Simulation summary

DFT (PBEsol) gives ordered MgSe0.25S0.25Te0.5 [Ama2, No. 40] a hole mass (harmonic mean over directions) of 0.474 m_e and an energy relative to the I-4 order of 19.70 meV/atom.
MACE-MPA-0 (machine-learned potential) gives LaCsS2 [P63/mmc, No. 194] a shear modulus (Hill average) of 20.00 GPa, a Young's modulus (Hill average) of 50.73 GPa, an elastic constant C11 of 66.79 GPa, an elastic constant C12 of 24.45 GPa, an elastic constant C13 of 20.75 GPa and an elastic constant C33 of 62.97 GPa.
PBEsol+DMFT predicts that PtCoMnMg [F-43m, No. 216] has a largest lasting moment of a d shell in the paramagnet of 3.728 μB and a largest instantaneous moment of a d shell of 3.850 μB.
OFR2 predicts that CuPtBa2 [P21/m, No. 11] has a volume of 29.5 Å³/atom.
hybrid DFT (HSE06) gives ordered Sn0.5Ge0.5Se [P4/mmm, No. 123] (remark: doubtful: it includes the strain energy of another functional's geometry) an energy relative to the R-3m order of 9.016 meV/atom.
DFT (PBEsol) gives CsRbMgCrH6 [P3m1] (spins ferromagnetic) a largest spin moment on one atom of 1.498 μB.
WC gives Ba4Zn3Al [Pmm2] (+2.25% shear strain between [100] and [001]) a density of states within about 0.2 eV of the Fermi level of 0.700 states/eV per atom.
BLYP gives corundum-type In2O3 [R-3c, No. 167] (-3% [1-100] uniaxial strain) (remark: doubtful) a hole mass (harmonic mean over directions) of 1.408 m_e.
rVV10 gives VZrHfTe6 [R3, No. 146] a formation energy of -0.60 eV/atom.
DFT (r2SCAN) gives Ir3CoGe2 [P-6m2, No. 187] (at a pressure of 4 GPa) a volume of 13.5 Å³/atom.
r2SCAN+D4 gives C14H10P4 [P-1, No. 2] (remark: doubtful) a hole mass (harmonic mean over directions) of 1.795 m_e.
DFT (PBEsol) gives B1 YTe (remark: without LO-TO splitting) a highest zone-center phonon frequency of 177 cm-1.
hybrid DFT (HSE06) gives Ga2AuAg7Sb [Cm, No. 8] a density of states within about 0.4 eV of the Fermi level of 0.261 states/eV per atom.
DFT (r2SCAN) gives NiPdZr2Si4 [Pm, No. 6] a mean distance from the Zr site to its 12 nearest neighbours of 2.931 Å.
DFT (r2SCAN) predicts that In3CuAs2Se2 [P-4m2, No. 115] has a bulk modulus of 58 GPa.
hybrid DFT (HSE06) predicts that BiIn2Ni3 [P6/mmm, No. 191] has a density of states within about 0.2 eV of the Fermi level of 0.375 states/eV per atom.